| compound | space group | system | theory | remark | segregation energy from the bulk (charge state +1) to the dislocation core (charge state -1), Fermi level at mid-gap, sign chosen so that positive means attraction [eV] | defect–dislocation binding energy for q = +1, positive for attraction [eV] |
|---|---|---|---|---|---|---|
| AsGa | F-43m | substitutional Si on the Ga site at the Ga core of the undissociated 60° dislocation, Burgers vector 1/2⟨110⟩, line along ⟨110⟩, glide plane (111), core structure: glide set, with a 5/7 ring and a single period, one defect per 16.0 Å of line | HSE06 on r2SCAN geometries | the same calculation in r2SCAN missed its lab check in Si; includes the potential of a charged line, which depends on the cell | 0.43 | 0.42 |